DFT results

Q: What does PET-OMat-S (machine-learned potential) give for Sc2In2Al3N7 in Cm?
A: The heat of formation is -0.88 eV per atom.

Task: estimate the DFT (r2SCAN) result for TaW2SiMo2 in I4/mmm.
Answer: heat of formation 0.00 eV per atom

Q: What does PET-MAD-S 1.6 (machine-learned potential) give for BaAgCuPb2 in P4/nmm?
A: The heat of formation is -0.31 eV per atom.

Task: estimate the SCAN result for PtHfMoS6 in P3m1 (remark: doubtful: it includes the strain energy of another functional's geometry).
Answer: heat of formation -0.95 eV per atom

Task: estimate the DFT-LDA result for CaGa2Bi2 in P63/mmc.
Answer: heat of formation -0.29 eV per atom

Task: estimate the WC result for Cu2ZnSiS2Te2 in C2 (remark: doubtful: it includes the strain energy of another functional's geometry).
Answer: heat of formation -0.32 eV per atom

Task: estimate the DFT (r2SCAN) result for MgGa2GeO6 in R-3.
Answer: heat of formation -2.19 eV per atom

Task: estimate the TM result for Cs2KVI6 in Fm-3m.
Answer: heat of formation -1.34 eV per atom

Q: What does SOGGA give for FeCo5Ga6 in Immm (remark: doubtful: it includes the strain energy of another functional's geometry)?
A: The heat of formation is -0.36 eV per atom.

Q: What does DFT (PBEsol) give for MnNi5Ga6 in Immm (remark: not the ground state)?
A: The heat of formation is -0.35 eV per atom.

Q: What does SevenNet-l3i5+D3(BJ) (machine-learned potential) give for ScYAl2O6 in P-3m1?
A: The heat of formation is -3.31 eV per atom.

Q: What does DFT-LDA give for TaMnC in P-62m (remark: doubtful: it includes the strain energy of another functional's geometry)?
A: The heat of formation is -0.35 eV per atom.

Q: What does rev-vdW-DF2 give for PtSSe in R3m (R3m-ordered, unlike-pair fraction 12%)?
A: The heat of formation is -0.40 eV per atom.

Q: What does DFT (r2SCAN) give for Ni6Cu5Al in Immm?
A: The heat of formation is -0.08 eV per atom.

Task: estimate the DFT (r2SCAN) result for Cu2In2SiGeSe8 in C2.
Answer: heat of formation -0.50 eV per atom

Task: estimate the DFT-LDA result for Zn5Sc3 in Cmmm (remark: doubtful: it includes the strain energy of another functional's geometry).
Answer: heat of formation -0.29 eV per atom

Task: estimate the DFT (r2SCAN) result for WPtCu in I4mm.
Answer: heat of formation 0.09 eV per atom

Task: estimate the WC result for Cs3AsF6 in Fm-3m.
Answer: heat of formation -2.49 eV per atom

Q: What does r²SCAN+rVV10 give for Ti3PtS4Te4 in P2/m?
A: The heat of formation is -0.89 eV per atom.

Q: What does DFT (PBEsol) give for B2Al3AsSb4 in Cm?
A: The heat of formation is 0.18 eV per atom.

Task: estimate the DFT (r2SCAN) result for LaCuP in P63/mmc.
Answer: heat of formation -1.13 eV per atom

Q: What does MACE-MPA-0 (machine-learned potential) give for Mn2RuGaN in P4/mmm?
A: The heat of formation is -0.25 eV per atom.

Q: What does MACE-MPA-0+D3(BJ) (machine-learned potential) give for Rb4SnPb3Br12 in I4/m?
A: The heat of formation is -1.51 eV per atom.

Task: estimate the DFT (PBEsol) result for Ni2Pd4Co3In3 in P3m1.
Answer: heat of formation -0.06 eV per atom